{"compound": "strontium tetrafluoroberyllate (SrBeF4)", "space_group": "P2_1/c, No. 14", "system": "Li_{Be} center, substitution level 1/8", "method": "r2SCAN meta-GGA", "substitution energy [eV]": 5.57}
{"compound": "ScTeI", "space_group": "P3m1, No. 156", "system": "free-standing 2D crystal, 1-layer", "method": "r²SCAN+D3(BJ)", "cleavage energy [J/m2]": 0.28}
{"compound": "Pb4Cd2TeSe5", "space_group": "C2", "method": "HSE06 hybrid DFT", "hole mass (harmonic mean over directions) [m_e]": 0.238, "energy of mixing from Pb2CdSe3 and Pb2CdTe3 in the Immm structure [meV/atom]": 6.613}
{"compound": "InGa7Sb8", "space_group": "Fmm2", "method": "TPSSh", "calculated widest gap near the Fermi level [eV]": 0.516, "calculated gap between filled and empty levels [eV]": 0.516}
{"compound": "magnesium telluride (MgTe)", "space_group": "F-43m, No. 216", "system": "Na_{Mg} center, substitution level 1/16", "method": "SCAN+rVV10", "largest spin moment on one atom [μB]": 0.089}
{"compound": "YCuSe2", "space_group": "P3m1, No. 156", "system": "(11-20) surface, film thickness 8.1 Å", "method": "N12-SX", "calculated band gap [eV]": 2.49}
{"compound": "wolframite-type gallium orthotantalate", "space_group": "P2/c, No. 13", "system": "Na_{Ga} center, substitution level 1/4", "method": "r2SCAN meta-GGA", "net spin moment of the cell [μB]": 2, "largest spin moment on one atom [μB]": 0.456}
{"compound": "In7AlP7As", "space_group": "Pm, No. 6", "system": "V_{P}⁰ center (site 2 of 7), 32-atom supercell", "method": "HSE06 hybrid DFT", "remark": "doubtful", "net spin moment of the cell [μB]": 0.000, "largest spin moment on one atom [μB]": 0.000}
{"compound": "Mg2Cr2O7", "system": "(110) slab, approximately 15 Å thick, indexed in the ordered unit cell, with Se on the outermost O sites", "method": "DFT (PBEsol)", "largest spin moment on one atom [μB]": 1.676}
{"compound": "ZrTi2Sn2Se10", "system": "neutral Ti vacancy in a sheet, 30-atom cell", "method": "DFT (PBEsol)", "largest spin moment on one atom [μB]": 0.182}
{"compound": "CaYPd4Al2", "space_group": "P-6m2, No. 187", "method": "mBEEF", "remark": "doubtful: it includes the strain energy of another functional's geometry", "formation energy [eV/atom]": -0.98}
{"compound": "HfMoSi4", "space_group": "P4/mmm, No. 123", "system": "V_{Si}⁰ center (14-fold site), 24-atom supercell, elemental reference states", "method": "DFT-LDA", "remark": "doubtful: it includes the strain energy of another functional's geometry", "formation energy [eV]": 3.05}
{"compound": "V2ZnN", "space_group": "R-3m, No. 166", "system": "(11-20) surface, film thickness 8.6 Å", "method": "HSE06 hybrid DFT", "density of states within about 0.2 eV of the Fermi level [states/eV per atom]": 0.440}
{"compound": "Mg2MnI3Br3", "space_group": "P1, No. 1", "method": "DFT (PBEsol)", "remark": "doubtful: it includes the strain energy of another functional's geometry", "energy of mixing from Mg2MnI6 and Mg2MnBr6 in the P-31m structure [meV/atom]": 9.986}
{"compound": "β-zirconium monosilicide", "space_group": "Cmcm, No. 63", "system": "(100) surface, film thickness 9.3 Å", "method": "r2SCAN meta-GGA", "mean distance to the nearest neighbour [Å]": 2.571, "distance between the film's outermost nuclei [Å]": 7.808, "shortest distance between two atoms [Å]": 2.419}
{"compound": "Zr3S", "space_group": "P1, No. 1", "system": "V_{Zr}⁰ center (13-fold site), 32-atom supercell", "method": "r2SCAN meta-GGA", "mean outward shift of the defect site's first shell of neighbours [Å]": -0.022, "largest shift of a host atom [Å]": 0.266}
{"compound": "Ba3Au4", "system": "(010) film, about 12 Å thick, with Ni for the outermost Au", "method": "DFT (PBEsol)", "work function [eV]": 2.52}
{"compound": "WReSeS3", "system": "free-standing 2D crystal", "method": "DFT (PBEsol)", "remark": "doubtful", "work function [eV]": 4.19}
{"compound": "Ca2Pd3Sb2", "space_group": "C2/m, No. 12", "system": "(100) surface, film thickness 14.9 Å", "method": "r²SCAN+SOC", "density of states within about 0.2 eV of the Fermi level [states/eV per atom]": 0.451}
{"compound": "Mg14ZrAl", "space_group": "Amm2, No. 38", "system": "Pb_{Mg} center (site 5 of 7), substitution level 1/28", "method": "DFT (PBEsol)", "density of states within about 0.4 eV of the Fermi level [states/eV per atom]": 0.483}
{"compound": "ThOI2", "space_group": "R3m, No. 160", "method": "MACE-MPA-0+D3(BJ) (machine-learned potential)", "shear modulus (Hill average) [GPa]": 23.10, "Young's modulus (Hill average) [GPa]": 59.91, "elastic constant C11 [GPa]": 122.8, "elastic constant C12 [GPa]": 68.22, "elastic constant C13 [GPa]": 13.59, "elastic constant C33 [GPa]": 59.52}
{"compound": "Cd8SeTe7", "space_group": "R3m, No. 160", "method": "PET-OMat-S (machine-learned potential)", "formation energy [eV/atom]": -0.48}
{"compound": "MgCdZn2S4", "space_group": "I-42m, No. 121", "method": "mBEEF", "calculated widest gap near the Fermi level [eV]": 2.958, "calculated gap between filled and empty levels [eV]": 2.958}
{"compound": "Mg3Y3AgCuZn", "space_group": "P3, No. 143", "method": "r²SCAN+SOC", "density of states within about 0.4 eV of the Fermi level [states/eV per atom]": 0.783}